Simulation summary

orthorhombic NaScHfO4 in No. 26 was studied in r2SCAN meta-GGA, where its ΔH_f equals -3.40 eV/atom. As measured, SrSiO3 (C2/c) has a formation enthalpy of -1633.9 kJ/mol (298 K). SrSiO3 in Pm-3m was studied in r²SCAN+rVV10, where its ΔH_f equals -3.09 eV/atom. Within r²SCAN+rVV10, orthorhombic thallium tin trichloride (TlSnCl3) in No. 62 is found to have a ΔH_f of -1.20 eV/atom. Within r2SCAN meta-GGA, KRh2Ge2 in I4/mmm is found to have a ΔH_f of -0.50 eV/atom. Within r2SCAN meta-GGA, Ag3Bi5I12 in R3 (no spin) is found to have a ΔH_f of -0.37 eV/atom. Within r²SCAN+rVV10, BPS4 in I222 is found to have a ΔH_f of -0.35 eV/atom. orthorhombic tantalum dioxychloride (TaO2Cl) in No. 63 was studied in r²SCAN+rVV10, where its ΔH_f equals -2.69 eV/atom. monoclinic CsAlSe2 in No. 15 was studied in r2SCAN meta-GGA, where its ΔH_f equals -1.40 eV/atom. Y4MgNi2In in Amm2 was studied in r2SCAN meta-GGA, where its ΔH_f equals -0.36 eV/atom. Within r2SCAN meta-GGA, hexagonal HfOs2 in No. 194 is found to have a ΔH_f of -0.43 eV/atom. tetragonal PbCdF4 in No. 141 was studied in r2SCAN meta-GGA, where its ΔH_f equals -2.51 eV/atom. Within HSE06+D3, orthorhombic Zn2HfTiN4 in No. 26 is found to have a ΔH_f of -1.04 eV/atom.